DFT results

* La-Ir-Ga compound LaIr2Ga3 [Cmcm], (1 3 0) surface plane: r2SCAN surface energy σ 1.2 J m⁻²
* CdAs2 [I4122], (211) surface: r2SCAN+rVV10 (remark: may be polar) surface energy σ 0.8 J m⁻²
* rubidium magnesium bromide (Rb6MgBr8) [Fm-3m], (5 1 1) surface plane: r2SCAN surface energy σ 0.2 J m⁻²
* Mn-Co-Al compound Mn3Co4Al [I4/mmm], (1 0 3) surface plane: r2SCAN surface energy σ 2.6 J m⁻²
* SrLaNiRuO6(1 1 0) surface [Pc]: r2SCAN (remark: may be polar) surface energy σ 1.5 J m⁻²
* La-Pd-Al compound LaPd2Al2 [P4/nmm], (1 0 4) surface plane: r2SCAN surface energy σ 1.3 J m⁻²
* KSb2Se4(0 0 1) surface [P-1]: r2SCAN surface energy σ 0.2 J m⁻²
* Ti2NbAl [Cmcm], (010) surface: r2SCAN surface energy σ 2.2 J m⁻²
* calcium aluminum vanadium oxide (Ca2AlVO5) [Ima2], (1 0 0) surface plane: r2SCAN (remark: may be polar) surface energy σ 1.5 J m⁻²
* platinum diarsenide(2 0 1) surface [C2/c]: r2SCAN surface energy σ 1.0 J m⁻²
* chalcopyrite zinc tin arsenide(1 1 6) surface: r2SCAN surface energy σ 0.7 J m⁻²
* Ti-Co-Pt compound TiCoPt [Cmcm], (1 1 1) surface plane: r2SCAN surface energy σ 2.1 J m⁻²
* eta-Mo3Co3C(1 1 1) surface: r2SCAN surface energy σ 2.5 J m⁻²
* Mn-Co compound Mn3Co [Cmcm], (0 0 1) surface plane: r2SCAN surface energy σ 2.0 J m⁻²
* potassium gold germanide (K3AuGe4) [Pmmn], (0 1 0) surface plane: r2SCAN surface energy σ 0.3 J m⁻²
* Ca8Y [I4/mmm], (411) surface: r2SCAN surface energy σ 0.6 J m⁻²